Computed values

## tetrataenite (NiFe), at p = 10 GPa
DFT-PBEsol results
total density of states (TDOS) at EF: 0.586 states/eV per atom
Fermi-surface average of vF: 4.779 10⁵ m/s
spin polarisation near the Fermi level: -18.27 %
largest local spin magnetic moment μ_spin: 2.435 Bohr magnetons
observed: Fe0.5Ni0.5 (alloy, Fm-3m) at ambient pressure: ordered moment 2.54 μB (single crystal, for Fe, 300 K, disordered, neutron scattering)

## ordered Ge0.5Si4.5C (Cm), (010) plane strained biaxially by +3%
DFT-PBEsol results
average DOS within approximately ±0.4 eV of the Fermi level: 0.160 states/eV per atom
E_strained − E_unstrained: 20.73 meV per atom
mean in-plane normal stress in the tension-positive convention: 6.575 GPa

## Mn3AlC (Pm-3m), spin-paired calculation
DFT-PBEsol results
mean atomic volume: 10.4 Å³/atom

## ordered MgGe0.5Si0.5N2 (Pc), uniaxially strained by +2% along [100]
HSE06@PBE results
calculated smallest direct gap: 5.062 eV

## NiAu7 (Fm-3m)
DFT (r2SCAN) results
heat of formation: 0.07 eV per atom

## 2H-SnS2 (P-3m1), uniaxially strained by +2% along [1-100]
PBEsol+D3 results
mean atomic volume: 22.0 Å³/atom

## HfPtSe4 (P2/m), at p = 8 GPa
PET-OMAD-S+D3(BJ) (machine-learned potential) results
mean atomic volume: 18.4 Å³/atom

## HTlO2 (Pa-3)
PET-OMat-S+D3(BJ) (machine-learned potential) results
bulk modulus: 121 GPa

## GaAlNP (P3m1)
MACE-MPA-0 (machine-learned potential) results
c44: 45.37 GPa

## chalcopyrite CuGaSe2 (I-42d)
r2SCAN+D4 results
remark: without LO-TO splitting
highest-frequency Γ mode without LO–TO splitting: 250 cm-1
observed: highest zone-centre phonon 273 cm⁻¹ (chalcopyrite, single crystal, E mode, Raman)

## ordered Sn0.5Ge0.5O (Pmn21)
rev-vdW-DF2 results
calculated density: 5.113 g/cm³
nearest-neighbor distance averaged over all atoms: 2.043 angstrom
a-axis lattice constant: 3.208 angstrom
lattice parameter b: 11.07 angstrom
c lattice constant: 4.083 angstrom
avg. NN distance at the O site (3 neighbors): 2.066 angstrom

## cubic SrTiO3
hybrid DFT (HSE06) results
calculated energy gap: 3.12 eV
observed: band gap 3.2 eV (bulk)

## Zn3PSb (Cmme), at p = 16 GPa
DFT-PBEsol results
calculated energy gap: 0.00 eV

## ordered In0.75Ga0.25P0.5As0.5 (Cm)
DFT (r2SCAN) results
a-axis lattice constant: 13.81 angstrom
lattice parameter b: 4.165 angstrom
c lattice constant: 7.232 angstrom
calculated density: 5.075 g/cm³
nearest-neighbor distance averaged over all atoms: 2.485 angstrom
β (conventional cell): 99.93 deg

## HfRuCrN3 (I4mm)
PET-OMat-S (machine-learned potential) results
remark: without LO-TO splitting
highest-frequency Γ mode without LO–TO splitting: 607 cm-1

## Mg2Zn4S5Se (P3m1)
PET-OMat-S (machine-learned potential) results
heat of formation: -0.97 eV per atom